DFT results

amorphous multicomponent oxide with In, Ga and Zn cations in a mole ratio of 2:1:2, In atom (with a share of the trapped electrons; neighbours O at 2.07, 2.12, 2.27 and 2.43 Å; nearest metal Zn at 2.56 Å; 2.67 Å from the defect) at interstitial H (charge -1; as a hydroxyl; nearest metals Zn at 2.4 Å, Zn at 2.5 Å, In at 2.7 Å, In at 2.9 Å and In at 3.0 Å) by r²SCAN (remark: a learned potential made the glass; it may ionize in a larger cell; metals trap two of the electrons, and in HSE06 such forms are almost never as stable as charge +1; includes a lasting rearrangement of the glass) => gain of s electrons in the atom's sphere (relative to the same atom without the defect) 0.16
a-Ga-Zn-O (cation ratio Ga:Zn = 5:1), Ga atom (with a share of the trapped electrons; neighbours O at 1.84, 1.90 and 1.96 Å; nearest metal Ga at 2.39 Å; 1.56 Å from the defect) at an O vacancy (charge 0; the missing O was bonded to 3 Ga; nearest metals Ga at 1.5 Å, Ga at 1.6 Å, Ga at 2.8 Å, Ga at 3.1 Å and Ga at 3.7 Å) by r²SCAN (remark: a learned potential made the glass) => gain of s electrons in the atom's sphere (relative to the same atom without the defect) 0.10
amorphous multicomponent oxide with In, Ga and Zn cations in a mole ratio of 1:4:1, Ga atom (with a share of the trapped electrons; neighbours O at 1.86, 1.90 and 1.98 Å; nearest metal Ga at 2.37 Å; 1.72 Å from the defect) at an O vacancy holding one H (charge -1; as H on metal; the missing O was bonded to 3 Ga; nearest metals Ga at 1.7 Å, Ga at 1.7 Å, Ga at 1.7 Å, Ga at 3.5 Å and Ga at 3.7 Å) by r²SCAN (remark: a learned potential made the glass; metals trap two of the electrons, and in HSE06 such forms are almost never as stable as charge +1) => gain of s electrons in the atom's sphere (relative to the same atom without the defect) 0.16
amorphous In-Ga oxide (In:Ga = 1:2), Ga atom (with a share of the trapped electrons; neighbours O at 1.90, 1.91 and 1.92 Å; nearest metal In at 2.68 Å; 2.62 Å from the defect) at an O vacancy holding one H (charge -1; as H on metal; the missing O was bonded to 3 Ga; nearest metals Ga at 2.0 Å, Ga at 2.0 Å, Ga at 2.6 Å, In at 3.2 Å and Ga at 3.3 Å) by r²SCAN (remark: a learned potential made the glass; metals trap two of the electrons, and in HSE06 such forms are almost never as stable as charge +1) => gain of s electrons in the atom's sphere (relative to the same atom without the defect) 0.11
glassy In2O3, In atom (with a share of the trapped electrons; neighbours O at 2.12, 2.13 and 2.14 Å; nearest metal In at 2.88 Å; 1.76 Å from the defect) at an O vacancy (charge 0; the missing O was bonded to 3 In; nearest metals In at 1.8 Å, In at 2.0 Å, In at 2.6 Å, In at 3.5 Å and In at 3.8 Å) by r²SCAN (remark: a learned potential made the glass; the structure isn't a minimum in HSE06) => gain of s electrons in the atom's sphere (relative to the same atom without the defect) 0.14
glassy Ga2O3, Ga atom (with a share of the trapped electrons; neighbours O at 1.86, 1.87, 2.03 and 2.28 Å; nearest metal Ga at 2.40 Å; 3.0 Å from the defect) at interstitial H (charge -1; as a hydroxyl; nearest metals Ga at 2.3 Å, Ga at 2.3 Å, Ga at 2.4 Å, Ga at 2.5 Å and Ga at 2.9 Å) by r²SCAN (remark: a learned potential made the glass; metals trap two of the electrons; includes a lasting rearrangement of the glass) => gain of s electrons in the atom's sphere (relative to the same atom without the defect) 0.10
a-In-Ga-O (cation ratio In:Ga = 3:1), In atom (with a share of the trapped electrons; neighbours O at 2.18, 2.22, 2.24 and 2.26 Å; nearest metal In at 2.94 Å; 1.61 Å from the defect) at an O vacancy (charge 0; the missing O was bonded to 3 In; nearest metals In at 1.6 Å, In at 1.8 Å, In at 2.3 Å, Ga at 3.6 Å and In at 3.8 Å) by r²SCAN (remark: a learned potential made the glass) => gain of s electrons in the atom's sphere (relative to the same atom without the defect) 0.14
amorphous In-Zn oxide (In:Zn = 1:3), In atom (with a share of the trapped electrons; neighbours O at 2.16, 2.19 and 2.40 Å; H at 2.00 Å; nearest metal In at 2.84 Å; 1.63 Å from the defect) at an O vacancy holding one H (charge -1; as H on metal; the missing O was bonded to 3 In and 1 Zn; nearest metals In at 1.6 Å, In at 2.0 Å, Zn at 2.3 Å, In at 2.7 Å and In at 3.6 Å) by r²SCAN (remark: a learned potential made the glass; it may ionize in a larger cell; metals trap two of the electrons, and in HSE06 such forms are almost never as stable as charge +1) => gain of s electrons in the atom's sphere (relative to the same atom without the defect) 0.12
amorphous In-Ga-Zn oxide (In:Ga:Zn = 4:1:1), In atom (with a share of the trapped electrons; neighbours O at 2.05, 2.09, 2.41 and 2.50 Å; nearest metal In at 2.86 Å; 4.44 Å from the defect) at interstitial H (charge -1; as a hydroxyl; nearest metals Zn at 2.4 Å, In at 2.6 Å, In at 2.7 Å, In at 3.0 Å and In at 3.3 Å) by r²SCAN (remark: a learned potential made the glass; metals trap two of the electrons, and in HSE06 such forms are almost never as stable as charge +1; includes a lasting rearrangement of the glass) => gain of s electrons in the atom's sphere (relative to the same atom without the defect) 0.15
amorphous multicomponent oxide with In, Ga and Zn cations in a mole ratio of 3:1:2, In atom (with a share of the trapped electrons; neighbours O at 2.10, 2.20, 2.33 and 2.42 Å; nearest metal In at 2.78 Å; 1.88 Å from the defect) at an O vacancy (charge 0; the missing O was bonded to 3 In and 1 Ga; nearest metals In at 1.9 Å, In at 2.1 Å, In at 2.3 Å, Ga at 2.9 Å and Zn at 3.3 Å) by r²SCAN (remark: a learned potential made the glass) => gain of s electrons in the atom's sphere (relative to the same atom without the defect) 0.14
a-In-Zn-O (cation ratio In:Zn = 1:5), Zn atom (with a share of the trapped electrons; neighbours O at 1.97, 2.00 and 2.07 Å; nearest metal Zn at 2.51 Å; 1.81 Å from the defect) at an O vacancy (charge 0; the missing O was bonded to 4 Zn; nearest metals Zn at 1.6 Å, Zn at 1.8 Å, Zn at 1.8 Å, Zn at 2.2 Å and Zn at 2.7 Å) by r²SCAN (remark: a learned potential made the glass; it may ionize in a larger cell) => gain of s electrons in the atom's sphere (relative to the same atom without the defect) 0.06
amorphous multicomponent oxide with In, Ga and Zn cations in a mole ratio of 3:2:1, In atom (with a share of the trapped electrons; neighbours O at 2.08, 2.13 and 2.18 Å; nearest metal In at 2.92 Å; 1.67 Å from the defect) at an O vacancy (charge 0; the missing O was bonded to 4 In; nearest metals In at 1.7 Å, In at 2.1 Å, In at 2.1 Å, In at 2.3 Å and Ga at 3.3 Å) by r²SCAN (remark: a learned potential made the glass) => gain of s electrons in the atom's sphere (relative to the same atom without the defect) 0.16